First-principles data

crystal; symmetry; system; functional; result
Pt3Ni; P4/mmm; +1.6% uniaxial strain along [001], other dimensions held; vdW-DF-C09; "density of states within about 0.2 eV of the Fermi energy 1.627 states/eV per atom; mean magnitude of the group velocity on the Fermi surface 3.108 10⁵ m/s; spin polarization ratio near the Fermi energy -23.28 %; maximum site-projected spin moment 0.707 Bohr magnetons"
Sb4 Zr3; I4/mmm, #139; -; vdW-DF3-opt1; density of states within about 0.2 eV of the Fermi energy 0.508 states/eV per atom